Compound & Symmetry & Case & Functional & Remark & Result \\
\hline
interstitial H in amorphous In-Ga-Zn oxide (In:Ga:Zn = 1:1:2) & - & 162-atom sample no. 8 & r2SCAN + transition-state theory & a learned potential made the glass; not checked against measurements & ratio of the proton's diffusivity to the deuteron's (at 100 °C) 2.1; ratio of the proton's diffusivity to the deuteron's (at 200 °C) 1.8; ratio of the proton's diffusivity to the deuteron's (at 300 °C) 1.7; ratio of the proton's diffusivity to the deuteron's (at 400 °C) 1.5 \\
Si$_{0.5}$Ge$_{0.5}$(100)-2×1 with one H saturating the dangling bond of each dimer atom & - & etch step (*Ge)(*Si)(*SiH)GeH + HF(g) → (*Si)(*SiH)GeHF + *GeH (HF breaking the Ge-Ge back bond), Ge with H at 1.54 Å, Si at 2.40 and 2.46 Å and Ge at 2.44 Å in the initial state, 2.44 Å bond ruptured, 1.22 nm² per cell & r2SCAN+rVV10 & this method missed its lab check on barriers; one random arrangement of the alloy & activation barrier (from the adsorbed state) 1.75 eV; transition-state energy (relative to the separated reactants) 1.52 eV; reverse barrier 1.06 eV \\
Mo(N(CH3)2)4 adsorbed on Si-terminated tetragonal MoSi2(112) precovered with 1.2 N(CH3)2 per nm² & - & 1.65 nm² surface supercell & optB88-vdW//rev-vdW-DF2 & the same calculation in rev-vdW-DF2 missed its lab check on clean surfaces & adsorption energy (negative if bound) -3.32 eV \\
beta-silicon nitride & P6$_{3}$/m & rhenium-for-silicon substitution (ReSi), charge +2, spin 1/2, about Cs symmetry, nucleus: N with 2 Si at 1.77 to 1.79 Å and 1 Re at 1.85 Å, 1.85 Å from the atom with the most spin & r2SCAN on HSE06 geometries & in a test radical the isotropic part was over 25% off the all-electron value & isotropic ¹⁴N hyperfine coupling a -2.41 MHz; axial ¹⁴N hyperfine coupling b (A∥ = a + 2b) 2.27 MHz \\
amorphous In-Ga-O with In:Ga = 1:1 & - & O atom (neighbours Ga at 1.87 Å (which has 5 O), In at 2.09 Å (5 O), In at 2.12 Å (5 O); 2.28 Å from the defect) at an O vacancy (charge +2; the missing O was bonded to 2 In and 2 Ga; nearest metals Ga at 2.0 Å, Ga at 2.1 Å, In at 2.4 Å, In at 2.5 Å and Ga at 3.2 Å) & LAK ΔSCF on r2SCAN geometries & not checked against measurements; a learned potential made the glass; without the cell's charged background, about 0.2 eV higher per unit of positive charge & core-level O 1s binding-energy shift (relative to its element's mean in the defect-free film) -0.15 eV \\
O vacancy close to the o-HfO$_{2}$(100)/a-SiO$_{2}$ heterointerface & - & 1.8 Å into orthorhombic HfO$_{2}$ from interface 2, site bonded to 3 Hf & HSE06 hybrid DFT & one site in one model & net spin moment (charge state +2) 0.00 μB; shortest distance across the vacancy, Hf-Hf (charge state +2) 3.66 Å \\
bare monoclinic HfO2(-111) & - & Ti atom (in I3Ti; bonded to 3 I, and to 2 O of the surface) of reacted TiI4 (split into I3Ti (on Hf and O) and I (on Hf)), coverage 0.76 per nm² & r2SCAN ΔSCF on r2SCAN+rVV10 geometries & not checked against measurements; other products may be lower; less sure, as electrons probably drifted into a level that the hole pulls down; less sure for a transition metal in a compound & core-level Ti 2p3/2 binding-energy shift (relative to Ti bonded to 4 I in gaseous titanium tetraiodide) -0.83 eV; final-state (screening) part of the Ti 2p3/2 shift (relative to Ti bonded to 4 I in gaseous titanium tetraiodide) -0.81 eV \\
reaction Pt(CH3)2(CO)2* → Pt(CH3)2(CO)* + CO* on Si-terminated PtSi(011) (axes b < a < c) precovered with 5.7 Cl per nm² & - & 1.58 nm² surface supercell & harmonic transition-state theory on optB88-vdW//rev-vdW-DF2 & the same calculation in rev-vdW-DF2 missed its lab check on clean surfaces' barriers; may be too fast, as any rise to the separated fragments isn't counted & log10 of the reaction probability per collision from the gas (300 °C, if the layer doesn't block it) -9.5 \\
the gas-phase ligand exchange Rh(acac)(cod) + SiH2I2 → Rh(cod)I + SiH2IOC(CH3)(CHC(CH3)(O)) & - & acac: acetylacetonate, cod: 1,5-cyclooctadiene & ωB97X-D3(BJ) & - & Rh-O distance (reacting bond in the first reactant) 2.05 Å; Rh-O Mayer bond order (reacting bond in the first reactant) 0.70; Hirshfeld charge on the Rh in the first reactant 0.34 e; Si-I distance (reacting bond in the second reactant) 2.41 Å; Si-I Mayer bond order (reacting bond in the second reactant) 1.18; Hirshfeld charge on the Si in the second reactant 0.24 e \\
In-Ga-Zn oxide (amorphous, 3:1:1 metal atomic ratio) & - & O atom (neighbours In at 2.01 Å (which has 5 O), In at 2.05 Å (5 O), In at 2.09 Å (5 O); 2.54 Å from the defect) at an O vacancy with one H 2.9 Å away (charge -1; as H on metal; the missing O was bonded to 2 In, 1 Ga and 1 Zn; the metals nearest to the vacant site are In at 1.4 Å, Ga at 1.7 Å, In at 2.5 Å, Zn at 2.5 Å and In at 3.6 Å) & r2SCAN ΔSCF & not checked against measurements; a learned potential made the glass; metals trap two of the electrons, and in HSE06 such forms are almost never as stable as charge +1; without the cell's charged background, about 0.2 eV higher per unit of positive charge & core-level O 1s binding-energy shift (relative to its element's mean in the defect-free film) -0.62 eV \\
C interstitial near the amorphous HfO$_{2}$/amorphous InGaZn$_{4}$O$_{7}$ interface & - & 1.1 Å into the amorphous InGaZn4O7 from interface 2, bonded to 3 O at charge +4, bonded to 1 In + 2 O at charge 0 & HSE06 hybrid DFT & one site in one model; includes a wider rearrangement of the stack; the defect moves or rebonds away from this site; not converged with the cell's size; its depth differs with its charge; this method missed its lab check & effective correlation energy U (charge +2) 2.24 eV; effective correlation energy U (charge +1) -2.30 eV \\
In-Ga-Zn oxide (amorphous, 1:4:1 metal atomic ratio) & - & Ga atom (bonded to 5 O at 1.85 to 2.00 Å), defect-free, melt-quenched sample 4 & r2SCAN meta-GGA & such values missed their lab check; a learned potential made the glass & quadrupole coupling C_Q of ⁷¹Ga -7.7 MHz; field-gradient asymmetry η 0.82 \\